Simulation summary

r2SCAN + SOC predicts that electrons in ZnSnP14 in Pnma has a Seebeck coefficient at 900 K (doping 1e+18 per cm³) of -732 μV/K, a Seebeck coefficient at 900 K (doping 1e+19 per cm³) of -537 μV/K, a Seebeck coefficient at 900 K (doping 1e+20 per cm³) of -340 μV/K and a Seebeck coefficient at 900 K (doping 1e+21 per cm³) of -152 μV/K. HSE06 + SOC predicts that holes in SnP2O7 in P-1 (remark: The holes are so heavy that they may hop rather than move in bands, which the calculation assumes) has a Seebeck coefficient at 900 K (doping 1e+18 per cm³) of 847 μV/K, a Seebeck coefficient at 900 K (doping 1e+19 per cm³) of 649 μV/K, a Seebeck coefficient at 900 K (doping 1e+20 per cm³) of 450 μV/K and a Seebeck coefficient at 900 K (doping 1e+21 per cm³) of 253 μV/K. HSE06 + SOC gives holes in ScAgGe in P-62m a Seebeck coefficient at 900 K (doping 1e+18 per cm³) of 7 μV/K, a Seebeck coefficient at 900 K (doping 1e+19 per cm³) of 7 μV/K, a Seebeck coefficient at 900 K (doping 1e+20 per cm³) of 14 μV/K and a Seebeck coefficient at 900 K (doping 1e+21 per cm³) of 58 μV/K. r2SCAN + SOC predicts that electrons in TiO(SO4) in C2/c has a Seebeck coefficient at 900 K (doping 1e+18 per cm³) of -821 μV/K, a Seebeck coefficient at 900 K (doping 1e+19 per cm³) of -622 μV/K, a Seebeck coefficient at 900 K (doping 1e+20 per cm³) of -424 μV/K and a Seebeck coefficient at 900 K (doping 1e+21 per cm³) of -224 μV/K. HSE06 + SOC gives holes in orthorhombic LaScO3 a Seebeck coefficient at 900 K (doping 1e+18 per cm³) of 848 μV/K, a Seebeck coefficient at 900 K (doping 1e+19 per cm³) of 650 μV/K, a Seebeck coefficient at 900 K (doping 1e+20 per cm³) of 452 μV/K and a Seebeck coefficient at 900 K (doping 1e+21 per cm³) of 257 μV/K. r2SCAN + SOC predicts that electrons in Cu2HgSnTe2S2 in C2 (remark: The undoped crystal's own electrons and holes change the coefficient by 10 μV/K or more up to 10¹⁸ per cm³ at 300 K, up to 10¹⁹ at 600 K and up to 10²⁰ at 900 K, and the second set's often at heavier doping and lower temperature too. Those values hang on the gap, and on giving electrons and holes the same relaxation time. r2SCAN usually makes a gap too narrow. HSE06 gives these bands a gap of 0.51 eV) has a Seebeck coefficient at 900 K (doping 1e+18 per cm³) of -91 μV/K, a Seebeck coefficient at 900 K (doping 1e+19 per cm³) of -111 μV/K and a Seebeck coefficient at 900 K (doping 1e+20 per cm³) of -136 μV/K. HSE06 + SOC gives electrons in SrSnSe2 in Cm a Seebeck coefficient at 900 K (doping 1e+18 per cm³) of -336 μV/K, a Seebeck coefficient at 900 K (doping 1e+19 per cm³) of -322 μV/K and a Seebeck coefficient at 900 K (doping 1e+20 per cm³) of -155 μV/K. HSE06 + SOC predicts that holes in BaY2S4 in Pnma has a Seebeck coefficient at 900 K (doping 1e+18 per cm³) of 676 μV/K, a Seebeck coefficient at 900 K (doping 1e+19 per cm³) of 478 μV/K, a Seebeck coefficient at 900 K (doping 1e+20 per cm³) of 285 μV/K and a Seebeck coefficient at 900 K (doping 1e+21 per cm³) of 124 μV/K. r2SCAN + SOC predicts that electrons in Cs2HgSe2 in Pbam has a Seebeck coefficient at 900 K (doping 1e+18 per cm³) of -616 μV/K, a Seebeck coefficient at 900 K (doping 1e+19 per cm³) of -420 μV/K, a Seebeck coefficient at 900 K (doping 1e+20 per cm³) of -238 μV/K and a Seebeck coefficient at 900 K (doping 1e+21 per cm³) of -110 μV/K. r2SCAN + SOC predicts that holes in defect chalcopyrite HgGa2Se4 in I-4 has a Seebeck coefficient at 900 K (doping 1e+18 per cm³) of 710 μV/K, a Seebeck coefficient at 900 K (doping 1e+19 per cm³) of 514 μV/K, a Seebeck coefficient at 900 K (doping 1e+20 per cm³) of 324 μV/K and a Seebeck coefficient at 900 K (doping 1e+21 per cm³) of 160 μV/K. HSE06 + SOC gives electrons in Ca2SeS in R-3m a Seebeck coefficient at 900 K (doping 1e+18 per cm³) of -636 μV/K, a Seebeck coefficient at 900 K (doping 1e+19 per cm³) of -438 μV/K, a Seebeck coefficient at 900 K (doping 1e+20 per cm³) of -245 μV/K and a Seebeck coefficient at 900 K (doping 1e+21 per cm³) of -88 μV/K. r2SCAN + SOC gives electrons in CaMgZnF6 in P-31c a Seebeck coefficient at 900 K (doping 1e+18 per cm³) of -564 μV/K, a Seebeck coefficient at 900 K (doping 1e+19 per cm³) of -367 μV/K and a Seebeck coefficient at 900 K (doping 1e+20 per cm³) of -183 μV/K.